Simulation summary

According to B3LYP-D4/C-PCM, the transition state in the aqueous cleavage of the Ge-H bond of GeH2(GeH3)-H (a cluster model of germanium) by water (3 further explicit waters, in pure water, direct path with no adduct; at this point: Ge-O forms, Ge-H breaks and 4 H transfers) has a Ge-H distance (bond to the leaving group) of 1.798 Å, a magnitude of the imaginary frequency of 364 cm-1, a Ge-O distance (forming bond) of 2.076 Å and an angle between the forming bond and the bond to the leaving group of 173 degrees.
According to DFT-r2SCAN, a single extra Li atom in B- and P-containing silicate glass (BPSG) with 3 B and 2 P per 14 Si (charge +1, mean over cells) (remark: the glass is a bond-switching model) has a Bader charge of Li (at the transition state of migration) of 0.92 e, a net spin moment (at the transition state of migration) of 0 μB, a distance from Li to its nearest atom (at the transition state of migration) of 1.95 Å and a strain energy of the glass (at the transition state of migration) of 0.69 eV.
At the DFT-r2SCAN level, off-center substitutional Cl at the Al site in cubic intermetallic Al2Y (Fd-3m) shows a relaxation volume (192-site supercell) of 10.4 Å³, a distance from the defect atom to the nearest Al atom of 2.49 Å, a displacement of the Cl defect atom from the center of its site of 0.89 Å and a Bader charge of the Cl defect atom of -1.05 e.
According to DD-r²SCAN, a vacancy of O in cubic Y2O3 (Ia-3) (net spin 1 μB at charge +1 and 0 μB at charge 0) (remark: such values missed their lab check) has a vertical emission energy if radiative (electron capture at charge +1) of 1.08 eV and a vertical photoionization energy (electron release from charge 0) of 2.67 eV.
According to ωB97M-V//ωB97X-D3(BJ), gaseous NH2Br (name: bromoamine) has a Br 4p share of the orbital emptied by vertical ionization of 59 %, a N 2p share of the orbital emptied by vertical ionization of 35 %, a N 2s share of the orbital emptied by vertical ionization of 4 % and a root-mean-square radius of the orbital emptied by vertical ionization of 1.5 Å.
According to DFT-PBEsol, tetragonal intermetallic MoBe12 (I4/mmm) (r2SCAN structure) has a mean Fermi velocity of 6.80 ×10⁵ m/s.
According to B2GP-PLYP-D3(BJ)//ωB97X-D3(BJ), the gas-phase dissociative ionization e⁻ + InMe2(CF3) → InMe(CF3) + CH3⁺ + 2 e⁻ (remark: not checked against measurements) has a thermochemical threshold energy at 0 K of 12.42 eV.
At the DFT-r2SCAN level, a-InGaZnO4 (cooled at 270 K/ps) with interstitial H (168-atom sample no. 4, Fermi level at the conduction band minimum, against ½H2) (remark: a learned potential made the glass; the activation energy is too high, to judge by measurements) shows a lowest formation energy plus long-range migration barrier (charge +1) of 0.06 eV.
According to DFT-HSE06, C on Al's site next to a vacancy of Al in α-Al2O3 (R-3c) (charge 0, spin 1, about C1 symmetry) (remark: the ground state is unsure) has a net spin on all the Al atoms of -0.03 electrons, a net spin on all the C atoms of 0.00 electrons and a net spin on all the O atoms of 2.03 electrons.
At the scalar-relativistic PBE0 level, an isolated pair of neutral O and Sb atoms (lowest electronic state found, head-on collision, by centre-of-mass energy) (remark: not checked against measurements) shows a distance of closest approach (at 1 eV) of 1.451 Å, a distance of closest approach (at 3 eV) of 1.406 Å, a distance of closest approach (at 10 eV) of 1.301 Å, a distance of closest approach (at 30 eV) of 1.147 Å, a distance of closest approach (at 100 eV) of 0.917 Å and a distance of closest approach (at 300 eV) of 0.684 Å.
According to LAK on r²SCAN geometries, an O atom (bonded to 2 Ga and 1 Zn; 3.51 Å from the defect) at interstitial H (charge -1; as a hydroxyl; nearest metals Ga at 2.4 Å, Ga at 2.4 Å, Ga at 2.4 Å, Ga at 2.5 Å and Ga at 2.8 Å) in amorphous 1:4:1 indium-gallium-zinc oxide (remark: such values missed their lab check; a learned potential made the glass; it may ionize in a larger cell; metals trap two of the electrons, and in HSE06 such forms are almost never as stable as charge +1) has a quadrupole coupling C_Q of ¹⁷O of 5.22 MHz.
According to rev-vdW-DF2//r²SCAN+rVV10, a neutral Sb atom on Si's site in bare Si(001)(2×1) in a four-dimer periodic model (1.18 nm² cell) (remark: r2SCAN+rVV10 missed its lab check) has a segregation energy from the ninth atomic layer to the top atomic layer (negative if favourable) of -1.58 eV, a segregation energy from the ninth atomic layer to the second atomic layer (negative if favourable) of -0.61 eV, a segregation energy from the ninth atomic layer to the third atomic layer (between the dimer rows) (negative if favourable) of -0.48 eV, a segregation energy from the ninth atomic layer to the third atomic layer (under a dimer row) (negative if favourable) of -0.30 eV, a segregation energy from the ninth atomic layer to the fourth atomic layer (between the dimer rows) (negative if favourable) of -0.43 eV and a segregation energy from the ninth atomic layer to the fourth atomic layer (under a dimer row) (negative if favourable) of -0.36 eV.